Compound  Space group  Case  Theory  Result
PtWCl6  P-1  -  r²SCAN+rVV10  volume 25.4 Å³ per atom
AlAgSr  C2/m, #12  -  r2SCAN  formation energy from the elements -0.30 eV per atom
CoCu2Se3  P6_3/mmc, #194  -  HSE06+D3  formation energy from the elements -0.24 eV per atom
RuSbO4  I41md  -  r2SCAN  crystallographic density Dx 7.04 g/cm3; energy above the lowest-energy combination of other phases -8 meV per atom; energy of cohesion 4.72 eV per atom
RuBiO4  C2/c, #15  element: O  r²SCAN, initial state alone  average O 1s binding energy in the initial-state approximation 528.38 eV; initial-state ΔEB of O 1s (max − min over sites) 0.11 eV
Y2Te2S  P-4m2, #115  -  r²SCAN+rVV10  computed Eg (direct) 0.15 eV
In3MnTi4  P4/mmm, #123  double counting: fixed, bands: r2scan, kelvin: 600  r²SCAN+DMFT at 600 K with a fixed double counting, paramagnetic  energy gap from paramagnetic DMFT 0.0 eV; largest PM-state long-lived site magnetic moment along one axis calculated with DMFT 1.64 μB; largest equal-time local moment along one axis in DMFT 2.46 μB
MoZr2GaN5  P1, #1  -  r2SCAN  magnetic moment per atom 0.00 Bohr magnetons per atom